Simulation summary

[HSE06+D3(BJ)] an O dangling bond (backed by two Hf) with added H near the interface of amorphous HfO2 on monolayer WS2, 1.2 Å into the amorphous HfO2 from interface 2 (remark: one site in one model; the defect moves or rebonds away from this site; a lower structure may be missing; not checked against measurements): binding energy (positive if bound) relative to interstitial H 5.6 Å into the amorphous HfO2 (Fermi level at the VBM of monolayer WS2) = 0.13 eV